DFT results

Q: What does PBE give for orthorhombic HfZr2SiO8 [Pmm2]?
A: The CBM effective mass is 0.41 m_e.

Task: estimate the PBE result for NaCuO [P4/mmm].
Answer: CBM effective mass 0.57 m_e

Q: What does r²SCAN give for monoclinic ordered Rb0.5K0.5H2N [Pm] (+1.5% strain along [100], no Poisson relaxation)?
A: The CBM effective mass is 0.44 m_e.

Experimentally, unstrained AlSb (F-43m) has an electron mass of 0.39 m_e (300 K).
Task: estimate the SCAN result for AlSb ((001) in-plane biaxial strain of +3%) (remark: doubtful: the result may have an error that comes from the set-up or the analysis).
Answer: CBM effective mass 0.31 m_e